Formula  Space group  Method  Remark  Result  observed
Au1 Cu1 Pd2 Ti1  P2_1/m  r2SCAN  -  absorption of a small sphere in water (400 to 700 nm) 9.1 μm²/μm³; absorption of a small sphere in water (700 to 1350 nm) 3.7 μm²/μm³  -
Ca1 Cl6 Pt1  C2/c  r²SCAN with spin–orbit coupling  -  r2SCAN gap with the coupling 2.20 eV  -
F5 Ge1 Rb1  P4/mmm  r2SCAN  -  formation energy -2.85 eV/atom  -
Ni4 Sb2 Y1  P4_2/mnm  r2SCAN  -  field gradient Vzz (Y) 2.65 ×10²¹ V/m²; field gradient's asymmetry (Y) 0.29; field gradient Vzz (Ni) -1.26 ×10²¹ V/m²; field gradient's asymmetry (Ni) 0.30; quadrupole coupling size (Ni) 4.93 MHz; highest NQR line (Ni) 2.50 MHz  -
Au1 Ca1 Ga3  I4mm  r2SCAN  -  shear modulus 28.9 GPa; Young's modulus 76.6 GPa; Poisson ratio 0.33; density 7.49 g/cm³; hydrostatic bulk modulus 71.7 GPa; universal anisotropy index 0.43  -
La5 Sb8 Y3  R-3m  r²SCAN+rVV10  metallic, and in good metals electrons carry most of the heat  bulk over shear modulus 1.69; longitudinal sound speed 4.18 km/s; transverse sound speed 2.40 km/s; mean sound speed 2.67 km/s; Debye temperature 248 K; minimum lattice thermal conductivity 0.49 W/(m K)  -
I1 N1 Pa1  R-3m  r²SCAN+rVV10 shifted to the HSE06 gap  -  refractive index at long wavelengths 3.66; electronic permittivity 13.4; refractive index at 589 nm 2.38; birefringence at long wavelengths 0.660; birefringence at 589 nm 0.164; onset of direct absorption at 1 per μm 0.75 eV  -
Bi1 K1 Li6 O6  R-3m  r2SCAN  -  bulk modulus 90 GPa  -
C16H10CuF6N2O2  P-1  r²SCAN+rVV10  -  electrons per atom (filled shells, C 2p) 2.6; band centre from the valence band top (filled shells, C 2p) -5.84 eV; electrons per atom (filled shells, O 2p) 4.7; band centre from the valence band top (filled shells, O 2p) -4.53 eV; electrons per atom (filled shells, F 2p) 5.1; band centre from the valence band top (filled shells, F 2p) -6.78 eV  -
Ga2 Pd1 Rh1  P4/mmm  r2SCAN  -  reflectance (450 nm) 46 %; reflectance (550 nm) 44 %; reflectance (633 nm) 45 %; reflectance (650 nm) 47 %  -
Y2Ag2TeSe3  Cm  r²SCAN+rVV10  -  electrons per atom (filled shells, Ag 4d) 9.8; band centre from the valence band top (filled shells, Ag 4d) -4.02 eV; electrons per atom (filled shells, Y 4d) 1.8; electrons per atom (filled shells, Te 5s) 1.7; band centre from the valence band top (filled shells, Te 5s) -11.11 eV; electrons per atom (filled shells, Te 5p) 4.7  -
Al1 Mo1 V6  Amm2  r2SCAN  metallic, and in good metals electrons carry most of the heat  bulk over shear modulus 3.78; longitudinal sound speed 6.32 km/s; transverse sound speed 2.79 km/s; mean sound speed 3.15 km/s; Debye temperature 392 K; minimum lattice thermal conductivity 1.2 W/(m K)  -
ZnTiO3  Cmc21  r2SCAN  -  formation energy -2.59 eV/atom  ZnTiO3 (R-3): formation enthalpy = -309.1 kcal/mol (298 K)
Pt5Al  C2/m  r2SCAN  -  formation energy -0.46 eV/atom  -
Li2VOF4  Cc  r²SCAN+U  -  Curie temperature 2.4 K; mean field temperature 8.1 K; Curie Weiss temperature 8.1 K; magnon bandwidth 8.2 meV; spin wave stiffness 3.7 meV Å²; exchange stiffness 0.02 pJ/m  -
Fe3 Pt2 Rh1  P4/mmm  r2SCAN  -  largest spin moment within a sphere 3.36 μB  -
Au2 Ga1 Sc1 Zn2  P-3m1  r2SCAN  -  reflectance (450 nm) 58 %; reflectance (550 nm) 68 %; reflectance (633 nm) 68 %; reflectance (650 nm) 68 %  -
Ag1 F6 Ru1  R-3  r2SCAN  -  bulk over shear modulus 2.27; longitudinal sound speed 2.39 km/s; transverse sound speed 1.26 km/s; mean sound speed 1.41 km/s; Debye temperature 172 K; minimum lattice thermal conductivity 0.46 W/(m K)  -
S2 Sc4 Zn1  Cmcm  r2SCAN  -  colour CIELAB (L*) 73; colour CIELAB (a*) 1; colour CIELAB (b*) 9; colour CIELAB (C*) 9  -
Cu1 Ga1 La1  P-6m2  r2SCAN  -  states at the Fermi level 0.52 per eV per atom  -
B1 Ba1 Bi1 O4  P2_1/m  r2SCAN  -  r2SCAN gap without the coupling 3.03 eV  -
hollandite KIr4O8  C2/m  r2SCAN  -  bulk modulus 148 GPa  -
Br3 Ca1 In1  Cmcm  r²SCAN+rVV10  -  distance to the next valence band 0.41 eV  -
In1 Pt1 Sr2  Amm2  r2SCAN  -  volume 31.3 Å³/atom  -
As1 Ge3 La1 Rh6  P-6m2  r2SCAN  -  states at the Fermi level 0.31 per eV per atom  -
Hf4 Ni3 Pt1  Pmm2  r2SCAN  -  interband ε2 (3 eV) 12; interband ε2 (5 eV) 9.4  -
SrCaAuSn  F-43m  r2SCAN  -  mean Bader charge (Sr) 1.34 e; mean Bader charge (Ca) 1.39 e; mean Bader charge (Au) -1.27 e; mean Bader charge (Sn) -1.46 e  -
C1 Ru2 Y1 Zn2  P4/mmm  r2SCAN  -  electrons per atom (filled shells, Y 4d) 2.3; band centre from the Fermi level (filled shells, Y 4d) -2.54 eV; electrons per atom (filled shells, Ru 4d) 7.3; band centre from the Fermi level (filled shells, Ru 4d) -2.59 eV; electrons per atom (filled shells, Zn 3d) 9.9; band centre from the Fermi level (filled shells, Zn 3d) -7.27 eV  -
Mn1 Pd14 Rh1  Amm2  r2SCAN  -  electrons per atom (filled shells, Mn 3d) 5.4; band centre from the Fermi level (filled shells, Mn 3d) -2.74 eV; electrons per atom (filled shells, Rh 4d) 8.2; band centre from the Fermi level (filled shells, Rh 4d) -2.42 eV; electrons per atom (filled shells, Pd 4d) 9.3; band centre from the Fermi level (filled shells, Pd 4d) -2.63 eV  -
BaCuAl2  R-3m  r2SCAN  -  absorption of a small sphere in water (400 to 700 nm) 17 μm²/μm³; absorption of a small sphere in water (700 to 1350 nm) 9.3 μm²/μm³  -
Hf2 Mn1 Sb5 Zr8  I422  r2SCAN  -  sizes of spin moments (with spin-orbit coupling, Mn) 3.63 μB  -
SrRh2Ge  Cmcm  r2SCAN  -  elastic constant (C44) 47.0 GPa; elastic constant (C55) 57.3 GPa; elastic constant (C66) 40.9 GPa  -